Calculated properties

| formula | symmetry | method | result |
|---|---|---|---|
| Au1 Ni8 Sc3 | R3m, rhombohedral | r2SCAN | Drude plasma energy ħΩ_p 3.07 eV; √⟨v_F²⟩ 2.63 ×10⁵ m/s; λ × ρ0 14.6 ×10⁻¹⁶ Ω m²; minimum plasma frequency 3.01 eV; maximum plasma frequency 3.09 eV; figure of merit ρλ along the optimal transport axis 14.3 ×10⁻¹⁶ Ω m² |
| Cr3N | C2221 | r2SCAN | net spin moment 0.00 Bohr magnetons per atom |